## Sr3Au2O4 [C2/m]
DFT (r2SCAN) results
volumetric mass density: 7.41 g/cm3
E_compound − E_competing phases: 72 meV atom⁻¹
cohesive energy Ec: 4.65 eV atom⁻¹

## LiSr3OsO6 [C2]
DFT (r2SCAN) results
volumetric mass density: 5.40 g/cm3
E_compound − E_competing phases: 172 meV atom⁻¹
cohesive energy Ec: 5.22 eV atom⁻¹

## SiP2O7 [C2/c], no spin
DFT (r2SCAN) results
volumetric mass density: 3.45 g/cm3
cohesive energy Ec: 5.60 eV atom⁻¹
experiment: SiP2O7 (AIII, monoclinic, P21/c): density = 3.046 g/cm³ (single crystal, X-ray density, X-ray diffraction)

## TiMo4Ga2 [R-3m]
DFT (r2SCAN) results
volumetric mass density: 8.06 g/cm3
E_compound − E_competing phases: 328 meV atom⁻¹
cohesive energy Ec: 4.65 eV atom⁻¹
DOS(EF): 0.77 per eV per atom

## Na3LuBr6 [C2/m], no spin
r2SCAN+rVV10 results
volumetric mass density: 4.15 g/cm3
cohesive energy Ec: 3.57 eV atom⁻¹

## SrTi3O4 [Ama2]
r2SCAN+U results
volumetric mass density: 4.70 g/cm3
E_compound − E_competing phases: 99 meV atom⁻¹

## HfV2C [P4/nmm]
DFT (r2SCAN) results
volumetric mass density: 8.97 g/cm3
E_compound − E_competing phases: 58 meV atom⁻¹
cohesive energy Ec: 6.32 eV atom⁻¹
DOS(EF): 0.72 per eV per atom

## Ti5Co2CuC5 [P4/mmm]
DFT (r2SCAN) results
volumetric mass density: 5.78 g/cm3
cohesive energy Ec: 6.41 eV atom⁻¹
DOS(EF): 0.148 per eV per atom

## In9B [P-1]
DFT (r2SCAN) results
volumetric mass density: 6.95 g/cm3
cohesive energy Ec: 2.75 eV atom⁻¹
DOS(EF): 0.35 per eV per atom

## MnFe3PtB4 [P42mc]
DFT (r2SCAN) results
volumetric mass density: 9.36 g/cm3
E_compound − E_competing phases: 61 meV atom⁻¹
cohesive energy Ec: 5.58 eV atom⁻¹
DOS(EF): 0.53 per eV per atom

## RbAgSnBi2 [P-3m1]
DFT (r2SCAN) results
volumetric mass density: 6.84 g/cm3
E_compound − E_competing phases: 23 meV atom⁻¹
DOS(EF): 0.16 per eV per atom

## TiSeF8 [P21]
r2SCAN+rVV10 results
volumetric mass density: 3.28 g/cm3
E_compound − E_competing phases: -1 meV atom⁻¹
cohesive energy Ec: 4.22 eV atom⁻¹

## Bi2AlO5 [P1]
r2SCAN+rVV10 results
volumetric mass density: 8.42 g/cm3
E_compound − E_competing phases: 39 meV atom⁻¹
cohesive energy Ec: 4.77 eV atom⁻¹

## Nd2Fe3CoSi4 [P4/nmm]
DFT (r2SCAN) results
volumetric mass density: 6.44 g/cm3
E_compound − E_competing phases: 7 meV atom⁻¹
DOS(EF): 0.44 per eV per atom

## ZnFeVO5 [C2/c]
r2SCAN+U results
volumetric mass density: 4.31 g/cm3
E_compound − E_competing phases: 56 meV atom⁻¹

## CuO2 [Pnnm]
r2SCAN+U results
volumetric mass density: 5.36 g/cm3
E_compound − E_competing phases: 154 meV atom⁻¹

## Zn2WO5 [Cmcm]
DFT (r2SCAN) results
volumetric mass density: 6.69 g/cm3
E_compound − E_competing phases: 90 meV atom⁻¹
cohesive energy Ec: 5.06 eV atom⁻¹

## YZn4Ge2 [Pnma]
DFT (r2SCAN) results
volumetric mass density: 6.56 g/cm3
cohesive energy Ec: 2.85 eV atom⁻¹
DOS(EF): 0.134 per eV per atom

## TaFeSi [Pnma]
DFT (r2SCAN) results
volumetric mass density: 10.77 g/cm3
E_compound − E_competing phases: -64 meV atom⁻¹
cohesive energy Ec: 6.27 eV atom⁻¹
DOS(EF): 0.57 per eV per atom

## SrMgHf2O6 [P42/nmc], no spin
r2SCAN+U results
volumetric mass density: 7.54 g/cm3

## Ga2O3 [Immm]
DFT (r2SCAN) results
volumetric mass density: 6.09 g/cm3
E_compound − E_competing phases: 122 meV atom⁻¹
cohesive energy Ec: 4.80 eV atom⁻¹
experiment: Ga2O3 (C2/m): cohesive energy = 4.94 eV per atom (heats of formation); Ga2O3 (corundum, R-3c): density = 6.44 g/cm³ (calculated from unit cell)

## Ga5TiO4 [P-3m1]
DFT (r2SCAN) results
volumetric mass density: 5.69 g/cm3
E_compound − E_competing phases: 173 meV atom⁻¹
cohesive energy Ec: 4.56 eV atom⁻¹
DOS(EF): 0.33 per eV per atom

## SnIrS4 [P63/mmc]
r2SCAN+rVV10 results
volumetric mass density: 5.99 g/cm3
E_compound − E_competing phases: 265 meV atom⁻¹
cohesive energy Ec: 4.16 eV atom⁻¹
DOS(EF): 0.48 per eV per atom

## KBaFe3CoAs4 [Ccc2]
DFT (r2SCAN) results
volumetric mass density: 5.53 g/cm3
E_compound − E_competing phases: 13 meV atom⁻¹
cohesive energy Ec: 3.84 eV atom⁻¹
DOS(EF): 0.14 per eV per atom